formula  space group  case  method  remark  result
zinc-blende SnC  F-43m  +1.6% uniaxial strain along [110]  BLYP  doubtful: the gap is so narrow that the bands may be crossed or inverted  calculated VBM–CBM gap 0.13 eV
Pb2HfTiO6  Imm2  -  GW (G₀W₀@PBE)  -  calculated VBM–CBM gap 3.82 eV
tetragonal SrAl2ZrO6  P4/mmm  -  DFT-PBEsol  -  reciprocal of the direction-averaged inverse hole effective mass 0.781 mₑ
monoclinic In2Al2P3As  Pm  -  r2SCAN+rVV10  -  calculated VBM–CBM gap 1.28 eV